compound  case  method  remark  dissociation energy at 0 K [eV]
gas-phase dissociation Ta(NtBu)(NMe2)⁻ → Ta(NtBu)⁻ + NMe2  -  ωB97M-V//ωB97X-D3(BJ)  not checked against measurements  3.92
gas-phase dissociation Ta(NEt2)2⁺ (rearranged) → Ta(NEt2) + NEt2⁺ (rearranged)  -  ωB97M-V//ωB97X-D3(BJ)  not checked against measurements; a ground state's spin is unsure; spin-contaminated  3.52
O⁺ elimination from WO3⁺ in vacuum to yield WO2  -  ωB97M-V//ωB97X-D3(BJ)  not checked against measurements; spin-contaminated  8.76
gas-phase dissociation ZnCl(OtBu)⁻ → ZnCl⁻ + OtBu  -  ωB97M-V//ωB97X-D3(BJ)  not checked against measurements  2.23
the gas-phase dissociation FeCl2⁻ → FeCl + Cl⁻  -  ωB97M-V//ωB97X-D3(BJ)  not checked against measurements; a ground state's spin is unsure  3.35
gas-phase dissociation ZnEt(OSiH3)⁻ → ZnEt + SiH3O⁻  -  ωB97M-V//ωB97X-D3(BJ)  not checked against measurements  1.55
removal of one neutral chlorine atom from gaseous InCl(OH)⁻ to leave In(OH)⁻  -  ωB97M-V//ωB97X-D3(BJ)  not checked against measurements  4.91
reaction GaH(OH2)⁺(g) → Ga(OH2)⁺(g) + H(g)  -  ωB97M-V//ωB97X-D3(BJ)  not checked against measurements  0.56
reaction AlH2(NiPr2)⁺(g) → AlH(NiPr2)⁺(g) + H(g)  -  ωB97M-V//ωB97X-D3(BJ)  not checked against measurements  1.83
gas-phase dissociation Mo(CO)(PMe3)⁺ → Mo(PMe3) + CO⁺  -  ωB97M-V//ωB97X-D3(BJ)  not checked against measurements; a ground state's spin is unsure  10.33
gas-phase dissociation SnCl2(OMe2)⁻ (in loosely held pieces) → SnCl(OMe2)⁻ (as loosely held pieces) + Cl  -  ωB97M-V//ωB97X-D3(BJ)  not checked against measurements  4.23
gas-phase dissociation GaHEt⁺ → GaH + C2H5⁺  -  ωB97M-V//ωB97X-D3(BJ)  not checked against measurements  2.92
the gas-phase dissociation SiF(OMe)3⁺ → SiF(OMe)2⁺ + OCH3  -  ωB97M-V//ωB97X-D3(BJ)  not checked against measurements  2.10
gas-phase dissociation Si(NMe2)2⁺ → Si(NMe2) + NMe2⁺  -  ωB97M-V//ωB97X-D3(BJ)  not checked against measurements; a ground state's spin is unsure; the ion is taken intact, though it has a lower isomer  4.86
Br⁺ elimination from NF2Br⁺ in vacuum to yield NF2  -  ωB97M-V//ωB97X-D3(BJ)  not checked against measurements  1.86
reaction ICN⁺(g) → CI⁺(g) + N(g)  parent molecule: cyanogen iodide  ωB97M-V//ωB97X-D3(BJ)  not checked against measurements; unsure, as CCSD(T) disagrees  6.20
gas-phase elimination of an atomic chlorine anion from HfCl3(O2CH)⁻ to leave HfCl2(O2CH)  -  ωB97M-V//ωB97X-D3(BJ)  not checked against measurements  2.62
reaction MoCl2(OH)⁺(g) → MoCl2(g) + OH⁺(g)  -  ωB97M-V//ωB97X-D3(BJ)  not checked against measurements  8.71
reaction SnFI3⁺(g) → SnFI2⁺(g) + I(g)  -  ωB97M-V//ωB97X-D3(BJ)  not checked against measurements  0.88
gas-phase dissociation i-C3F7CN⁻ (much stretched) → (CF3)2CCN⁻ + F  parent molecule: heptafluoroisobutyronitrile  ωB97M-V//ωB97X-D3(BJ)  not checked against measurements  1.76
gas-phase elimination of an atomic oxygen anion from COBr2⁻ to leave CBr2  -  ωB97M-V//ωB97X-D3(BJ)  not checked against measurements  7.72
gas-phase dissociation iPr-fmd⁻ → (CH3)2CHNCHN⁻ + iPr  parent molecule: the neutral radical of the N,N'-diisopropylformamidinato ligand  ωB97M-V//ωB97X-D3(BJ)  not checked against measurements  3.30
gas-phase dissociation WCl5(OMe2)⁻ → WCl5⁻ + Me2O  -  ωB97M-V//ωB97X-D3(BJ)  not checked against measurements; far from the other functionals  0.65
the gas-phase dissociation IrO2H2⁻ → Ir(O)H2 + O⁻  -  ωB97M-V//ωB97X-D3(BJ)  not checked against measurements; unsure, as CCSD(T) disagrees; a ground state's spin is unsure  4.99
gas-phase dissociation SiF3(OSiMe3)⁻ → SiF2(OSiMe3) + F⁻  -  ωB97M-V//ωB97X-D3(BJ)  not checked against measurements; the ion is at best metastable; a dipole-bound anion wouldn't show in this basis  3.07
gas-phase dissociation EtPO3H2⁺ → PO(OH)2⁺ + C2H5  parent molecule: ethylphosphonic acid  ωB97M-V//ωB97X-D3(BJ)  not checked against measurements  1.89
gas-phase dissociation Si(allyl)Me3⁺ → SiMe3⁺ + allyl  -  ωB97M-V//ωB97X-D3(BJ)  not checked against measurements  1.21
gas-phase dissociation AlCl2(NEtMe)⁻ → AlCl2⁻ + NEtMe  -  ωB97M-V//ωB97X-D3(BJ)  not checked against measurements  2.18
gas-phase dissociation SnH2Et2⁻ → SnH2Et + C2H5⁻  -  ωB97M-V//ωB97X-D3(BJ)  not checked against measurements; the ion is at best metastable  2.33
Pt(PF3)2⁻(g) → Pt(PF3)⁻(g) + PF3(g)  -  ωB97M-V//ωB97X-D3(BJ)  not checked against measurements  1.66
gas-phase dissociation IrCp(CO)(PMe3)⁺ → Ir(CO)(PMe3)⁺ + Cp  -  ωB97M-V//ωB97X-D3(BJ)  not checked against measurements  4.51
gas-phase dissociation ZnEt2(NH3)⁺ → ZnEt2⁺ + NH3  -  ωB97M-V//ωB97X-D3(BJ)  not checked against measurements  1.30